First-principles data

We ran HSE on Bi2 Co1 O6 (P3̄1m, #162) (remark: doubtful) and found that its computed band gap E_g is 1.03 eV. When Ba2SrMg2As4 (C2/m) is calculated with r²SCAN, the ΔH_f is -1.21 eV atom⁻¹.